Calculations on scandium-doped wurtzite GaN (16.7% of cation sites) ((0001) film at -1% biaxial strain, one quasi-random Ga40Sc8N48 cell, uniform polarization reversal through the layered hexagonal structure) with r2SCAN+rVV10 (remark: not checked against measurements) yield a switching barrier of 506.9 meV per formula unit and an energy of the reversed state relative to the start, with the dopants left in place of 0.5 meV per formula unit. With RPBE, we obtain for a pseudomorphic Rh film on Ta(100) (remark: the same calculation in r2SCAN+rVV10 missed its lab check on wetting) an energy per atom to add monolayer 1 from the unstrained bulk metal (negative if it wets) of -1.56 eV, an energy per atom to add monolayer 2 from the unstrained bulk metal of 0.60 eV, an energy per atom to add monolayer 3 from the unstrained bulk metal of 0.15 eV, a change in surface energy from the first monolayer, against the bulk metal of -2.24 J/m², a binding energy per atom of the first monolayer against free atoms (positive if bound) of 6.54 eV and an energy per atom to bury the first monolayer under the substrate's top layer of 1.10 eV. Calculations on one CO2 molecule in hydrogenated amorphous silicon carbonitride (a-SiCN:H, 39 at.% H, Si36N22C28H54 cell) (at one cell's lowest site, centred 2.84 Å from the nearest atom of the undisturbed glass, closest contact O to H 2.66 Å) with r2SCAN on r2SCAN+rVV10 geometries (remark: not checked against measurements; the glass is a bond-switching model; for the intact gas, which may also react with the glass) yield a solution energy (from the free gas, negative if bound) of -0.18 eV. With HSE06 on r2SCAN geometries, we obtain for tetragonal SnO2 (P42/mnm) with 4.17% of the Sn atoms replaced by Zr (1.1×10²¹ cm⁻³) (periodic array of neutral dopants, at the undoped r2SCAN lattice, no spin-orbit coupling) (remark: not checked against measurements) a mean energy of the Zr d level in the conduction band (above the valence band edge) of 5.79 eV, a bottom of the Zr d level in the conduction band (above the valence band edge) of 5.72 eV, a top of the Zr d level in the conduction band (above the valence band edge) of 5.95 eV, a filling of the Zr d level in the conduction band of 0.0 % and a share on Zr of the Zr d level in the conduction band of 51 %. Calculations on a neutral Al atom interacting with a neutral Hg atom in vacuum (lowest electronic state found, relative to the separate atoms) with scalar-relativistic PBE0 (remark: not checked against measurements) yield an interaction energy (0.6 Å apart) of 852.9 eV, an interaction energy (0.7 Å apart) of 509.8 eV, an interaction energy (0.8 Å apart) of 319.9 eV, an interaction energy (0.9 Å apart) of 204.7 eV, an interaction energy (1 Å apart) of 130.1 eV and an interaction energy (1.1 Å apart) of 83.55 eV. Calculations on Pt_6 cluster adsorbed on W(110) (lowest flat-lying form) with r2SCAN+rVV10 yield a shortest Pt-Pt distance within the cluster of 2.71 Å, a shortest distance to a surface W atom of 2.52 Å, a net Bader charge on the cluster of -4.38 e, a net Hirshfeld spin moment on the cluster of 0.0 μB and an adhesion energy against the free cluster frozen in this shape (positive if bound) of 31.41 eV. Calculations on Ru(CH3CH)Cp(CO)2 adsorbed on Ru(10-11) with r2SCAN+rVV10//rev-vdW-DF2 (remark: the same calculation in rev-vdW-DF2 missed its lab check; some starts fell apart, so it may be short-lived) yield a formation energy (against Ru(s), CH4(g), H2O(g) and H2(g)) of 8.01 eV. Calculations on an Al_Y center in cubic Y2O3 (in its lowest form at each charge) with r²SCAN (remark: not checked against measurements) yield a relaxation volume (charge 0) of -13.2 Å³, a slope of the formation energy with tensile biaxial strain in the (001) plane (charge 0, minimum over orientations) of 92 meV/%, a slope of the formation energy with tensile biaxial strain in the (001) plane (charge 0, maximum over orientations) of 137 meV/%, a slope of the formation energy with tensile strain under uniaxial stress along [110] (charge 0, minimum over orientations) of 9 meV/% and a slope of the formation energy with tensile strain under uniaxial stress along [110] (charge 0, maximum over orientations) of 65 meV/%. With HSE06, we obtain for an Au_Ga center in InGaZnO4 in P2/m (with its cations ordered, net spin 1 μB at charge +1 and 0 μB at charge 0) (remark: such energies were too low in their lab check) a vertical emission energy if radiative (electron capture at charge +1) of 1.44 eV and a vertical photoionization energy (hole release from charge +1) of 1.58 eV. With rev-vdW-DF2//r2SCAN+rVV10, we obtain for the reaction SiH3Cl(g) → SiH3* + Cl* (dissociative adsorption) at two top atoms that surface each other across a trough (bare Si and bare Si) on Si(110) with H termination away from the reaction site (1.25 nm² cell) (remark: not checked against measurements) an adsorption energy before reaction (negative if bound) of -0.25 eV and a reaction energy (from the separated reactants to the product) of -2.35 eV. Calculations on the reaction Si-H* + HfCl4 → Si-Cl* + HfHCl3 on α-cristobalite SiO2(101) slab with 4.9 Si-H terminations per nm² of surface (1.63 nm² cell) with rev-vdW-DF2//r2SCAN+rVV10 (remark: not checked against measurements) yield a reaction energy (from the separated reactants to the adsorbed products) of 0.71 eV, a reaction energy (from the separated reactants to the separated products) of 1.07 eV and a desorption energy of the gaseous product of 0.36 eV. Calculations on the gas-phase dissociative ionization e⁻ + SnCl(NH2) → Sn(NH2)⁺ + Cl + 2 e⁻ with ωB97M-V//ωB97X-D3(BJ) (remark: not checked against measurements) yield a thermochemical threshold energy at 0 K of 10.69 eV. Calculations on migration of the Sn interstitial in wurtzite ZnO in P6_3mc (path: the lowest for long-range travel within one plane, charge +2) with r²SCAN (remark: not checked against measurements) yield a migration barrier of 0.95 eV. Calculations on gaseous BCl2(OH) (name: dichloro(hydroxy)borane) with B2GP-PLYP-D3(BJ)//ωB97X-D3(BJ) (remark: not checked against measurements) yield a vertical ionization energy of 11.76 eV and an adiabatic ionization energy of 11.21 eV. Calculations on a neutral Cr atom interacting with a neutral Os atom in vacuum (lowest electronic state found, relative to the separate atoms) with scalar-relativistic Hartree-Fock (remark: not checked against measurements) yield an interaction energy (0.3 Å apart) of 10089.0 eV, an interaction energy (0.35 Å apart) of 6719.0 eV, an interaction energy (0.4 Å apart) of 4568.3 eV, an interaction energy (0.45 Å apart) of 3188.9 eV, an interaction energy (0.5 Å apart) of 2289.5 eV and an interaction energy (0.6 Å apart) of 1249.4 eV. Calculations on the gas-phase dissociative ionization e⁻ + BCl2Br → BCl2 + Br⁺ + 2 e⁻ with ωB97M-V//ωB97X-D3(BJ) (remark: not checked against measurements) yield a thermochemical threshold energy at 0 K of 15.99 eV. Calculations on CaF2 in Fm-3m (fluorite-type structure, in tension along [110], other stresses relaxed) with r²SCAN (remark: past the first instability in r2SCAN) yield a volume change (at 12.5% tensile strain) of 6.2 %, a volume change (at 15% tensile strain) of 7.8 %, a volume change (at 17.5% tensile strain) of 9.5 %, a volume change (at 20% tensile strain) of 11.3 %, a volume change (at 22.5% tensile strain) of 13.3 % and a volume change (at 25% tensile strain) of 15.2 %. Calculations on an ordered monolayer of the amine C4H11N (R-NH2 → RNH2*, R = butyl) on bare monoclinic HfO2(001) (2.53 molecules per nm², 2 per cell) with rev-vdW-DF2 (remark: this kind of calculation missed its lab check; such changes were mostly too negative; includes a rearrangement of the surface) yield a change in work function on coating (the step in the vacuum level, with no band bending) of -1.88 eV. Calculations on the reaction Ti(CH3)2Cp2(g) + 7/2 [AlCl3]2(g) + 17/2 H2(g) → Al3Ti(s) + 2 AlCp(g) + 2 Al(CH3)Cl2(g) + 17 HCl(g) with optB88-vdW//rev-vdW-DF2 (remark: this method missed its lab check, putting depositions too far uphill) yield an electronic reaction energy of 24.24 eV, a reaction free energy with each gas at 1 bar (200 °C) of 17.90 eV, a reaction free energy with each gas at 1 bar (300 °C) of 16.63 eV and a reaction free energy with each gas at 1 bar (400 °C) of 15.38 eV. Calculations on Nb4C3 in Pm-3m with r2SCAN+rVV10//rev-vdW-DF2 (remark: not checked against measurements; has imaginary modes) yield a harmonic enthalpy of formation at 298 K of -0.546 eV/atom. With detailed balance with unit sticking on r2SCAN+rVV10//rev-vdW-DF2, we obtain for atomic Br adsorbed on N-terminated ε-TaN(10-11) (remark: the same calculation in rev-vdW-DF2 missed its lab check on binding energies) a log10 of the desorption rate constant in s⁻¹ (200 °C) of -33.6, a log10 of the desorption rate constant in s⁻¹ (300 °C) of -25.3 and a log10 of the desorption rate constant in s⁻¹ (400 °C) of -19.5. Calculations on ZnMe2 adsorbed on bare bixbyite In2O3(111) (coverage 0.56 per nm², intact) with r2SCAN+rVV10 (remark: at best metastable, as a reacted form is lower in r2SCAN+rVV10) yield a shortest bond from adsorbate Zn to surface O of 2.07 Å and a largest change in Zn-C bond length on adsorption of 0.114 Å. With HSE06, we obtain for Fe on Cd's site in wurtzite CdSe in P63mc a distance from the Fe atom to its nearest neighbour, Se (charge +1) of 2.44 Å, a displacement of the Fe atom from the lattice site (charge +1) of 0.02 Å, a distance from the Fe atom to its nearest neighbour, Se (charge 0) of 2.51 Å and a displacement of the Fe atom from the lattice site (charge 0) of 0.02 Å. Calculations on Rh(C2H4)2(acac) adsorbed on Rh(111) precovered with 23.5 B per nm² (1.57 nm² cell, acac: acetylacetonate) with rev-vdW-DF2 (remark: an adsorbed state may be short-lived; the layer has a lower arrangement that the search missed; the search may have missed a lower arrangement of the layer) yield a shortest bond from adsorbate Rh to surface B of 2.24 Å, a shortest bond from adsorbate C to surface B of 1.68 Å, a longest Rh-C bond length within the adsorbate of 2.16 Å, a longest C-C bond length within the adsorbate of 1.50 Å, a longest Rh-O bond length within the adsorbate of 2.31 Å and a longest C-O bond length within the adsorbate of 1.25 Å.